Computed values

crystal & symmetry & functional & result \\
\hline
LuInPbCl$_{6}$ (lutetium indium lead chloride) & P312, #149 & SevenNet-0 (machine-learned potential) & polycrystalline shear modulus in the Voigt-Reuss-Hill approximation 4.02 GPa; aggregate Young's modulus Y (VRH) 11.19 GPa; c$_{11}$ 28.60 GPa; c$_{12}$ 22.86 GPa; c$_{13}$ 12.45 GPa; c$_{33}$ 16.46 GPa \\
Ti$_{2}$NbWC$_{3}$ (titanium niobium tungsten carbide) & Cm, #8 & PET-OMat-S (machine-learned potential) & polycrystalline shear modulus in the Voigt-Reuss-Hill approximation 126.3 GPa; aggregate Young's modulus Y (VRH) 319.7 GPa; isotropic Poisson ratio (VRH) 0.266; longitudinal acoustic velocity (polycrystalline average) 6.935 km s⁻¹; polycrystalline transverse sound velocity 3.917 km s⁻¹; Debye characteristic temperature from elastic data 570.2 K \\
Ag$_{2}$CeN$_{2}$ (silver cerium nitride) & P$\bar{3}$m1, #164 & PET-OMat-S (machine-learned potential) & polycrystalline shear modulus in the Voigt-Reuss-Hill approximation 45.94 GPa; aggregate Young's modulus Y (VRH) 120.8 GPa; c$_{11}$ 196.4 GPa; c$_{12}$ 84.96 GPa; c$_{13}$ 83.26 GPa; c$_{33}$ 118.3 GPa \\
Cd$_{2}$PtSSe$_{2}$ & P$\bar{3}$m1, #164 & PET-OMAD-S (machine-learned potential) & polycrystalline shear modulus in the Voigt-Reuss-Hill approximation 27.71 GPa; aggregate Young's modulus Y (VRH) 74.57 GPa; c$_{11}$ 121.8 GPa; c$_{12}$ 59.78 GPa; c$_{13}$ 62.33 GPa; c$_{33}$ 112.2 GPa \\